We ran ωB97M-V//r2SCAN+rVV10 on the reaction Zr* + 4 F* + 4 HBr(g) → ZrBr4(g) + 4 HF(g) at the added Zr atom (originally bonded to 6 F) on β-ZrF4(100) with one extra ZrF4 unit (surface unit cell of 1.54 nm²) (remark: r2SCAN+rVV10 missed its lab check on which materials etch) and found that its overall reaction energy per atom removed is 2.89 eV.
We ran PBEsol on HSE06 geometries on Au on Ga's site in zinc-blende GaP (F-43m) (charge -1, spin 1/2, about Cs symmetry, nucleus: P with 3 Ga at 2.33 to 2.35 Å and 1 Au at 2.42 Å, with the most spin) and found that its net spin on the atom (in its Voronoi cell) is 0.215 electrons.
We ran LAK on r2SCAN geometries on an O atom (bonded to 3 Ga; 2.41 Å from the defect) at an O vacancy with one H 2.6 Å away (charge -1; as H on metal; the missing O was bonded to 4 Ga; the metals nearest to the vacant site are Ga at 1.5 Å, Ga at 1.8 Å, Ga at 2.3 Å, Ga at 2.3 Å and Ga at 3.3 Å) in amorphous form of Ga2O3 (remark: such values missed their lab check; a learned potential made the glass; metals trap two of the electrons) and found that its quadrupole coupling C_Q of ¹⁷O is 5.36 MHz.
When an unsupported 6-cation-layer slab model of the rutile (P42/mnm) GeO2 (110) surface (2x1 cell, bare film, Sc-doped at 2 Ge sites with 1 O vacancy, cell area 36 Å², dopants in the 2nd cation layer) is calculated with r2SCAN+rVV10 (remark: not checked against measurements; the k-mesh can miss a band edge), the ionisation energy (face near the dopants) is 6.04 eV, the ionisation energy (far face) is 8.19 eV, the electron affinity (face near the dopants) is 5.27 eV, the electron affinity (far face) is 7.42 eV and the calculated band gap (counting any surface states) is 0.76 eV.
When CH3N(CH3)CH2CH2NCH3(ads) → CH3N(CH3)CH2CH2NCH2(ads) + H(ads) on Al-terminated Ni2Al3(10-11) is calculated with RPBE//rev-vdW-DF2 (remark: not checked against measurements), the reaction energy (each species adsorbed separately) is -0.09 eV.
When solid Er(C9H15O2)3(bipy) (C9H15O2 has SMILES CC(C)C(=O)C=C([O-])C(C)C) (molecular crystal, space group P-1, 4 formula units per primitive cell) is calculated with rev-vdW-DF2 (remark: this method missed its lab check on differences between like compounds; this functional's sublimation energies depend on the pseudopotentials), the static sublimation energy (no vibrations) is 190.5 kJ/mol, the sublimation enthalpy at 298 K (estimated as the static energy minus 2RT) is 185.5 kJ/mol, the energy to separate the crystal into unrelaxed molecules is 213.4 kJ/mol and the energy change of a free molecule on relaxing from its shape in the crystal is -22.9 kJ/mol.
We ran DFT (PBEsol) on the Co solute atom at the (111) surface of Cu (Fm-3m, no. 225) (substitutional Co on a first-layer Cu site at the base of the {100}-microfaceted (A) step of unreconstructed (557), terrace width 12.4 Å, Co spacing 7.6 Å along the step) (remark: converged only to about 0.04 eV) and found that its change in the work function from the clean surface's is 0.08 eV.
When an O atom (neighbours In at 2.07 Å (which has 5 O), In at 2.10 Å (5 O), In at 2.13 Å (5 O); 2.63 Å from the defect) at an O vacancy (charge 0; the missing O was bonded to 3 In and 1 Zn; nearest metals In at 1.6 Å, In at 2.1 Å, In at 2.4 Å, Zn at 2.7 Å and In at 3.7 Å) in amorphous In-Zn oxide (In:Zn = 2:1) is calculated with LAK with a full core hole on r2SCAN geometries (remark: such values missed their lab check; a learned potential made the glass; it may ionize in a larger cell), the shift of the onset of the O K-edge absorption (relative to the same atom without the defect) is 0.00 eV and the shift of the centroid of the O K-edge absorption (relative to the same atom without the defect) is 0.11 eV.
We ran PBEsol on rescaled r2SCAN geometries on interstitial boron in Ta2C (P-3m1, no. 164) (other low-energy position, B in place of a host C pushed off-site, B neighbors Ta ×6 and C ×1, B offset 0.11 Å from the nearest regular C lattice site) (remark: not checked against measurements) and found that its relative energy (above r2SCAN's most stable site, which has B next to 6 Ta and 2 C; without zero-point energy) is 0.09 eV.
We ran DD-PBE0 on HSE06 geometries on a nitrogen dopant on an oxygen site complexed with a nitrogen dopant on an oxygen site in anatase TiO2 (I4_1/amd, no. 141) (charge -1, spin 1/2, about C1 symmetry, nucleus: Ti with 5 O at 1.92 to 2.00 Å and 1 N at 1.97 Å, 1.97 Å from the atom with the most spin) (remark: this charge is never the stable one) and found that its isotropic ⁴⁷Ti hyperfine coupling a is 3.60 MHz, its axial ⁴⁷Ti hyperfine coupling b (A∥ = a + 2b) is 0.24 MHz and its net spin on the atom (in its Voronoi cell) is -0.013 electrons.
When a bilayer of α-In2Se3-type Ga2Te3 (fourfold side down) in AbBcA BaAcB stacking (stacking sequence read from the bottom up, capital letters denote anions) is calculated with r2SCAN+rVV10 (remark: not checked against measurements; rough, as the gap is nearly or fully closed; a layer's own planes slip at some shifts, so it may keep its form only by symmetry), the valence band maximum relative to the vacuum above (at 0.30 of the way from Γ to M) is -5.384 eV, the share of the valence band maximum on layer 1 from the bottom is 0.00 %, the share of the valence band maximum on layer 2 from the bottom is 100 %, the conduction band minimum relative to the vacuum above (at M) is -5.385 eV, the share of the conduction band minimum on layer 1 from the bottom is 86 % and the share of the conduction band minimum on layer 2 from the bottom is 14 %.
We ran LDA on r2SCAN+rVV10 geometries on La in place of Hf at the 180° domain wall on (010) in polar orthorhombic (Pca21) HfO2 (with the tetragonal pattern kept and the polar layers in register, at +1% biaxial strain across the polar axis, charge -1, defect at (0, 0, 0) of the non-polar parent's cell, one defect per 53 Å² of wall, wall moving with oxygen staying in its cation tetrahedron) (remark: not checked against measurements; uncorrected for its images' field, which can attract the wall; may be far too low, as this method favours a form midway through the step) and found that its barrier for the wall to step through the defect (easier direction) is 0.078 eV and its barrier for the wall to step through the defect (harder direction) is 0.402 eV.
When the band of the skeletal bend at CH bonded to two C and Ru (mixed with the skeletal bend at Ru bonded to five C and three Rh; bend of CH bonded to two C and Ru; the higher in wavenumber of 2 such; 2 modes per cell) at the reacting site after the step RuCp2 → Ru(C5H5)* + C5H5* on clean Rh(111) (1.0 nm² supercell) is calculated with DFT (PBEsol) (remark: not checked against measurements; the product may have lower forms), the infrared intensity (per cell, field normal to the surface) is 0.5 km/mol.
When a surface Cu atom (bonded to O; 3.2 Å below the adsorbate-free surface's top heavy atom; one of 6 alike) beside reacted AlMe3 (split into CH3Al (on O), CH3 (on O) and CH3CuO (with CuO from the slab, with no bond to the surface)) on pristine Cu2O(111) (coverage = 0.81/nm2) is calculated with HSE06 ΔSCF on r2SCAN+rVV10 geometries (remark: its lab check passed, but had no case like this; another termination may be more stable; the surface is metastable, as it has a lower form; includes a rearrangement of the slab; other products may be lower; less sure for a transition metal in a compound), the core-level Cu 2p3/2 binding-energy shift (relative to the substrate's own line) is -0.04 eV.
We ran r2SCAN+rVV10 + harmonic transition-state theory on rescaled r2SCAN geometries and vibrations on migration of the carbon interstitial in Re (P6_3/mmc, no. 194) (along the fastest axis, parallel to the (001) plane, CH4 and H2 partial pressures of 1 bar each, dilute-solution approximation, compound formation neglected) (remark: the same calculation in r2SCAN missed its lab check on diffusivities; beyond the dilute limit, so only a formal value) and found that its log10 of the permeability in atoms/(m s) (800 °C) is 11.9.
When an O atom (bonded to 2 In and 1 Ga; 3.80 Å from the defect) at an O vacancy with one H 4.0 Å away (charge -1; as H on metal; the missing O was bonded to 2 In and 2 Zn; the metals nearest to the vacant site are In at 1.3 Å, In at 1.7 Å, In at 2.8 Å, Zn at 3.8 Å and Ga at 3.8 Å) in amorphous mixed oxide of indium, gallium and zinc in the atomic proportions 3:1:2 is calculated with LAK on r2SCAN geometries (remark: such values missed their lab check; a learned potential made the glass; metals trap two of the electrons, and in HSE06 such forms are almost never as stable as charge +1), the quadrupole coupling C_Q of ¹⁷O is 4.45 MHz.
When a germanium vacancy in quartz-type GeO2 (M_tot = 0 μ_B at q = -2, M_tot = 1 μ_B at q = -3, metastable state at q = -2) is calculated with HISS (remark: a lower electronic state was found; one charge is never the lowest (negative U); an unsure charge correction; such values missed their lab check), the vertical photoionization energy (electron release from charge -3) is 6.87 eV.
We ran harmonic transition-state theory on optB88-vdW//rev-vdW-DF2 on the formation of AlCl2* and Cl* from AlCl3* on the Al/Sc-terminated Al3Sc(111) slab with I preadsorbed at an areal density of 5.2 nm⁻² (1.16 nm² surface supercell) (remark: the same calculation in rev-vdW-DF2 missed its lab check on clean surfaces' barriers; the saddle has no imaginary mode on a rigid slab; the layer rearranges into a higher form than its reference, and a lower one may exist; may be too fast, as any rise to the separated fragments isn't counted) and found that its log10 of the forward rate constant in s⁻¹ (200 °C) is 7.9, its log10 of the forward rate constant in s⁻¹ (300 °C) is 8.7 and its log10 of the forward rate constant in s⁻¹ (400 °C) is 9.2.
When solid Hf(C8H14NO2)2(NEt2)2 (C8H14NO2 has SMILES COCCN=C(C)C=C(C)[O-]) (hypothetical molecular crystal built by substitution into the Zr analogue's structure, P21/c, 4 f.u. per primitive cell) is calculated with r2SCAN-D4//rev-vdW-DF2 (remark: the same calculation in rev-vdW-DF2 missed its lab check on differences between like compounds), the static sublimation energy (no vibrations) is 138.0 kJ/mol, the sublimation enthalpy at 298 K (estimated as the static energy minus 2RT) is 133.1 kJ/mol and the D4 dispersion part of the static sublimation energy is 98.4 kJ/mol.
When the reaction Mo(C6H6)2* → Mo(cyclo[CCHCHCHCHCH])(C6H6)* + H* on Si-terminated tetragonal MoSi2(112) precovered with 6.1 Cl per nm² (1.65 nm² surface supercell) is calculated with RPBE//rev-vdW-DF2 (remark: the surface itself rearranges; includes a transfer of charge that depends on the cell, and is probably overstated; the layer rearranges into a higher form than its reference, and a lower one may exist; the search may have missed a lower arrangement of the layer; may include a further rebuilding of the surface; only an estimate, as no saddle converged), the activation barrier from the adsorbed reactant is 2.99 eV.
We ran r2SCAN ΔSCF on r2SCAN+rVV10 geometries on an N atom (in C16H40N4Ta, which has no bond to the surface; bonded to 2 C and Ta; one of 2 alike) of reacted Ta(NtBu)(NEt2)3 (turned into C16H40N4Ta (with H from the slab, with no bond to the surface)) on H/Ru(0001) (1 ML, fcc hollow) (coverage = 0.63/nm2) (remark: not checked against measurements; other products may be lower; the hole is probably overscreened in this small cell; a charge-transfer final state, so the main line may lie higher) and found that its core-level N 1s binding-energy shift (relative to N bonded to 2 C and Ta in gaseous Ta(NtBu)(NEt2)3, after adding the adsorbate-free surface's work function) is 0.99 eV and its final-state (screening) part of the N 1s shift (relative to N bonded to 2 C and Ta in gaseous Ta(NtBu)(NEt2)3, after adding the adsorbate-free surface's work function) is -1.24 eV.
We ran r2SCAN+rVV10 on the reaction As(CH3)3(g) → As(CH3)2* + CH3* (dissociative adsorption; As(CH3)2 goes to the P atom and CH3 to the In atom) at two bonded surface atoms (bare In and bare P) on clean InP(110) (1.47 nm² cell) (remark: charges from the smooth valence density) and found that its total Bader charge of the atoms that came from the gas (at the transition state) is 0.02 e and its total Bader charge of the atoms that came from the gas (with the products adsorbed) is -0.22 e.
When a nitrogen dopant on an oxygen site complexed with a silicon dopant on an aluminum site in α-Al2O3 (R-3c, no. 167) (charge -1, spin 1/2, about C1 symmetry, nucleus: Al with 6 O at 1.84 to 1.97 Å, 3.34 Å from the atom with the most spin) is calculated with HSE06 hybrid DFT (remark: this charge is never the stable one), the quadrupole coupling eQVzz/h of ²⁷Al is 2.30 MHz, the field-gradient asymmetry η is 0.49, the net spin on the atom (in its Voronoi cell) is 0.006 electrons, the net s spin on the atom (in its PAW sphere) is 0.002 electrons, the net p spin on the atom (in its PAW sphere) is 0.002 electrons and the net d spin on the atom (in its PAW sphere) is 0.001 electrons.
We ran rev-vdW-DF2 on the reaction Al(CH3CH(CH2)CH3)2* → Al(CH3CH(CH2)CH3)* + CH3CH(CH2)CH3* on Al/Ru-terminated RuAl(110) (remark: this method puts whole depositions too far uphill) and found that its reaction energy (each species adsorbed separately) is -0.33 eV.